Simulation summary

bare AlN(10-10), etch step CH3F(g) → CH3 (on 1 N) + F (on 1 Al) (CH3F breaking its C-F bond), 0.93 nm² cell by RPBE//r²SCAN+rVV10 (remark: not checked against measurements) -> energy barrier from the adsorbed reactants to the transition state 0.79 eV, TS energy relative to isolated reactants 0.45 eV, back-reaction barrier 3.40 eV
acetic acid adsorbed on hydroxylated monoclinic HfO2(001), with 7.6 bridging OH per nm², intact molecule, surface coverage 0.95 nm^-2 by RPBE-D3//r²SCAN+rVV10 (remark: not checked against measurements; at best metastable, as a reacted form is lower in r2SCAN+rVV10) -> adsorption energy, negative when adsorption is favourable -1.03 eV
single gas-phase pair of neutral Be and Y atoms, classical trajectories on the repulsive branch of the lowest potential curve found, Y impinging on stationary Be, laboratory impact energy by scalar-relativistic r²SCAN (remark: not checked against measurements) -> nuclear stopping power per unit atomic number density at 1087 eV 427 eV Å², nuclear stopping power per unit atomic number density at 3260 eV 663 eV Å², nuclear stopping power per unit atomic number density at 10865 eV 948 eV Å², nuclear stopping power per unit atomic number density at 32595 eV 1110 eV Å²
Ru2Si (space group Pnma), vacancy-mediated Ru self-diffusion jump, Ru(4c) → Ru(4c), d = 2.73 Å, jump vector (0.15, 0, -0.35) in units of a, b, c, nearest neighbor Si at 2.45 Å from the initial site and 2.44 Å from the final site by PBEsol + a wind-force scattering model (remark: the same calculation in r2SCAN missed its lab check; the calculated sign isn't robust; its sign is often wrong in transition metals) -> wind effective valence times resistivity, K, with the current parallel to the atomic jump (negative sign for a wind force along the electron flow) 1 micro-ohm cm
intermediate in the aqueous cleavage of the Si-H bond of SiH(SiH3)2-H (a cluster model of silicon) by F⁻, 2 further explicit waters, etchant at 1 mol/L, associative path; at this point: adduct by B3LYP-D4/C-PCM -> Si-H bond distance (bond to the leaving group) 1.569 angstrom, internuclear separation R(Si–F) of the new bond 1.931 angstrom, angle between the newly bound group and the leaving group at the reaction center 178 degrees
P solute at the bcc Mo Σ3 (110) twist boundary, segregant areal density 1.19 nm^-2 by RPBE (remark: the same calculation in r2SCAN missed its lab check) -> minimum segregation energy over all sites, relative to the most stable bulk Mo site (negative if bound) -0.41 eV
amorphous HfO2 between Ti3AlC(001) electrodes, Al atom (bonded to 1 O at 1.85 Å and 7 Ti at 2.85 to 3.22 Å; in the electrode's outer plane) in a stack by LAK ΔSCF on r²SCAN geometries (remark: atoms' shifts narrowly missed their lab check; one small model of the interface; the stack's own moments are left out; the frozen core made Al's shifts 12% off in test molecules) -> Al 2p binding energy shift relative to the average peak position in the electrode interior 0.71 eV
diamond cubic Si (space group Fd-3m), defect pair of the H interstitial and a lattice vacancy, lowest-energy configuration for each charge state by r2SCAN meta-GGA (remark: the spin is unsure) -> minimum principal component of the elastic dipole tensor, charge state -1, Fermi level at the valence band maximum (positive for expansion) -7.0 eV, intermediate principal value of the force dipole tensor (elastic dipole, positive for dilation of the crystal) in the -1 charge state, EF at the valence band top -7.0 eV, highest principal component of the elastic dipole tensor, P_max (charge state -1, Fermi level at the valence band maximum, positive for expansion of the host) 0.8 eV